Simulation summary

orthorhombic Al5NbTi2 (No. 25), under biaxial strain of -3% in the (100) plane, other dimensions fixed
functional: PBEsol
density of states within about 0.2 eV of the Fermi level: 0.466 states/eV per atom

trigonal Cd2OS (No. 156)
functional: HSE06
calculated smallest direct gap: 0.560 eV